Simulation summary

Calculations on the InSe(0001) (P6₃/mmc)/orthorhombic Ag₂BaSnSe₄(010) interface with r2SCAN+rVV10 with HSE06 band edges yield a valence offset (film less substrate) of -0.736 eV and a conduction offset (film less substrate) of -0.487 eV. Calculations on the α-Mg₃Sb₂(0001)/rhombohedral RbTmO₂(101̄4) interface with r2SCAN+rVV10 with HSE06 band edges (remark: 4f levels left out) yield a valence offset (film less substrate) of 3.56 eV and a conduction offset (film less substrate) of -1.04 eV. With r2SCAN+rVV10 with HSE06 band edges, we obtain for the cubic Bi₂Sn₂O₇(110)/β-Ba₂TiO₄(101̄) interface a valence offset (film less substrate) of -0.482 eV and a conduction offset (film less substrate) of -2.74 eV. With r2SCAN+rVV10 with HSE06 band edges, we obtain for the hexagonal WS₂(0001)/tetragonal SnO(001) interface a valence offset (film less substrate) of -0.960 eV and a conduction offset (film less substrate) of 0.302 eV. With r2SCAN+rVV10 with HSE06 band edges, we obtain for the tetragonal ZrO₂(101)/orthorhombic Y₃TaO₇(110) interface a valence offset (film less substrate) of -0.567 eV and a conduction offset (film less substrate) of 0.0599 eV. Calculations on C2/c Nb2O5(100) on Pnma GdAlO3(001) with r2SCAN+rVV10 with HSE06 band edges (remark: 4f levels left out) yield a valence offset (film less substrate) of -0.323 eV and a conduction offset (film less substrate) of -3.05 eV. With r2SCAN+rVV10 with HSE06 band edges, we obtain for the cubic K₂Pt(111)/hexagonal MoTe₂(0001) interface a valence offset (film less substrate) of 0.733 eV and a conduction offset (film less substrate) of 1.35 eV. With r2SCAN+rVV10 with HSE06 band edges, we obtain for Fm-3m BaF2(111) on P-3m1 SnS2(0001) a valence offset (film less substrate) of -1.99 eV and a conduction offset (film less substrate) of 4.56 eV. With r2SCAN+rVV10 with HSE06 band edges, we obtain for F-43m ErNiSb(110) on P42/mnm SnO2(110) (remark: 4f levels left out) a valence offset (film less substrate) of 3.33 eV and a conduction offset (film less substrate) of 0.872 eV. Calculations on the rock-salt KF(100)/wolframite InNbO₄(110) interface with r2SCAN+rVV10 with HSE06 band edges yield a valence offset (film less substrate) of -1.67 eV and a conduction offset (film less substrate) of 1.87 eV. Calculations on I41/a CaMoO4(001) on P-1 HfZrO4(001) [baddeleyite (001)] with r2SCAN+rVV10 with HSE06 band edges yield a valence offset (film less substrate) of -0.583 eV and a conduction offset (film less substrate) of -1.13 eV. Calculations on the cubic Rb₂TeCl₆(110)/cubic Lu₂Ti₂O₇(110) interface with r2SCAN+rVV10 with HSE06 band edges yield a valence offset (film less substrate) of 0.522 eV and a conduction offset (film less substrate) of -0.674 eV. Calculations on R-3c Ga2O3(01-12) on P-31m BaSb2O6(10-11) with r2SCAN+rVV10 with HSE06 band edges yield a valence offset (film less substrate) of 0.320 eV and a conduction offset (film less substrate) of 0.0895 eV. Calculations on Fm-3m LiI(100) on Pm-3m SrZrO3(100), fit 3 with r2SCAN+rVV10 with HSE06 band edges yield a valence offset (film less substrate) of 1.01 eV and a conduction offset (film less substrate) of 1.12 eV. Calculations on R-3m Sr3P2O8(0001) on F-43m AlP(110) with r2SCAN+rVV10 with HSE06 band edges yield a valence offset (film less substrate) of 0.288 eV and a conduction offset (film less substrate) of 5.56 eV. With r2SCAN+rVV10 with HSE06 band edges, we obtain for the cubic CdS(110)/cubic BaSnO₃(110) interface a valence offset (film less substrate) of 1.30 eV and a conduction offset (film less substrate) of 0.825 eV. With r2SCAN+rVV10 with HSE06 band edges, we obtain for the β-TeO₃(011̄2)/tetragonal ZnP₂(001) interface a valence offset (film less substrate) of -1.93 eV and a conduction offset (film less substrate) of -0.905 eV. With r2SCAN+rVV10 with HSE06 band edges, we obtain for the rock-salt KF(100)/tetragonal HfO₂(001) interface, coincidence cell 3 a valence offset (film less substrate) of 0.00128 eV and a conduction offset (film less substrate) of 2.10 eV. Calculations on the monoclinic HfO₂(111̄)/tetragonal Sr₃SiO₅(101) interface with r2SCAN+rVV10 with HSE06 band edges yield a valence offset (film less substrate) of -0.231 eV and a conduction offset (film less substrate) of -0.177 eV. With r2SCAN+rVV10 with HSE06 band edges, we obtain for the rock-salt LiF(100)/cubic LiBr(110) interface, coincidence cell 3 a valence offset (film less substrate) of -3.85 eV and a conduction offset (film less substrate) of 1.87 eV. Calculations on the orthorhombic InVO₄(010)/tetragonal BaAl₂Te₄(100) interface with r2SCAN+rVV10 with HSE06 band edges yield a valence offset (film less substrate) of -2.71 eV and a conduction offset (film less substrate) of -0.0746 eV. Calculations on the cubic NaBr(110)/cubic InP(110) interface, coincidence cell 2 with r2SCAN+rVV10 with HSE06 band edges yield a valence offset (film less substrate) of -2.24 eV and a conduction offset (film less substrate) of 1.72 eV. With r2SCAN+rVV10 with HSE06 band edges, we obtain for the trigonal MgO₂H₂(0001)/cubic ZnSe(110) interface a valence offset (film less substrate) of 0.494 eV and a conduction offset (film less substrate) of 4.70 eV. With r2SCAN+rVV10 with HSE06 band edges, we obtain for the antifluorite Na₂Te(111)/orthorhombic SnS(100) interface a valence offset (film less substrate) of -0.366 eV and a conduction offset (film less substrate) of 1.12 eV. With r2SCAN+rVV10 with HSE06 band edges, we obtain for the cubic BaF₂(110)/antifluorite K₂S(110) interface, coincidence cell 2 a valence offset (film less substrate) of -4.60 eV and a conduction offset (film less substrate) of 0.882 eV. Calculations on the orthorhombic TlI(001)/rock-salt NaI(110) interface with r2SCAN+rVV10 with HSE06 band edges yield a valence offset (film less substrate) of 0.775 eV and a conduction offset (film less substrate) of -1.44 eV. With r2SCAN+rVV10 with HSE06 band edges, we obtain for the cubic SrS(100)/zinc-blende ZnTe(100) interface a valence offset (film less substrate) of -1.71 eV and a conduction offset (film less substrate) of -0.324 eV. Calculations on the cubic BaS(100)/orthorhombic Ba₅Sb₄(001) interface with r2SCAN+rVV10 with HSE06 band edges yield a valence offset (film less substrate) of -2.18 eV and a conduction offset (film less substrate) of 0.172 eV. With r2SCAN+rVV10 with HSE06 band edges, we obtain for the cubic SrF₂(110)/orthorhombic LaYO₃(100) interface a valence offset (film less substrate) of -4.28 eV and a conduction offset (film less substrate) of -1.57 eV. With r2SCAN+rVV10 with HSE06 band edges, we obtain for the zinc-blende BeTe(100)/orthorhombic GeF₂(100) interface a valence offset (film less substrate) of 2.46 eV and a conduction offset (film less substrate) of -0.296 eV. Calculations on the cubic BP(110)/c-BN(110) interface with r2SCAN+rVV10 with HSE06 band edges yield a valence offset (film less substrate) of 2.42 eV and a conduction offset (film less substrate) of -1.42 eV. With r2SCAN+rVV10 with HSE06 band edges, we obtain for the tetragonal LuVO₄(100)/tetragonal ScVO₄(100) interface a valence offset (film less substrate) of -0.163 eV and a conduction offset (film less substrate) of 0.119 eV.